First-principles data

## Ag₃Bi₇S₁₂ (C2/m)
r²SCAN+rVV10, without spin-orbit coupling, at 300 K results
electron effective mass for density of states calculations: 0.50 m_e
density of states effective mass of holes m_dh: 0.61 m_e

## Mn7(PO4)6 (P-1)
DFT (r2SCAN) results
formation energy from the elements: -2.30 eV per atom

## MgAg₃Sn (Cmcm)
DFT (r2SCAN) results
volume: 19.1 Å3/atom

## Li₆Au₃In (P2₁/m)
G0W0 from r²SCAN results
inelastic lifetime τ of 2 eV electrons in the G0W0 approximation: 4.9 fs
G0W0 electron inelastic mean free path at 2 eV: 3.4 nm
G0W0 electron inelastic mean free path at 5 eV: 1.01 nm
G0W0 hole lifetime at 2 eV: 5.8 fs
inelastic scattering length of holes at 2 eV in the G0W0 approximation: 2.9 nm